Computed values

Bi<sub>2</sub>Cl<sub>2</sub>I<sub>3</sub>Br (P1, #1) | r2SCAN+D3(BJ) | formation energy: -0.95 eV/atom
tetragonal SrCdO2 (P4/mmm), cell parameters taken from SrCaO2 | MN12-SX | calculated smallest direct gap: 2.006 eV
MgBe<sub>2</sub>ZnS<sub>4</sub> (P-42m, #111), -1% biaxial strain in the (001) plane | DFT-HSE06 | strain normal to the (001) plane: 0.943 %
Ca<sub>4</sub>AuCu (I422, #97) | DFT-HSE06 | volume: 30.1 Å³/atom
MgTaN<sub>2</sub> (R-3m, #166) | DFT (LDA) | density of states within about 0.4 eV of the Fermi level: 0.278 states/eV per atom
KNa2POS3 (Cm) | r2SCAN+D3(BJ)-ATM | hole mass (harmonic mean over directions): 1.279 m_e
phi-AgIn2 (I4/mcm) | PET-MAD-S 1.6 (machine-learned potential) (remark: without LO-TO splitting) | highest zone-center phonon frequency: 169 cm-1
Re<sub>4</sub>S<sub>4</sub>Te<sub>3</sub>Se (R3m, #160), +0.5% biaxial strain in the (0001) plane | PET-OMat-S (machine-learned potential) | volume: 21.3 Å³/atom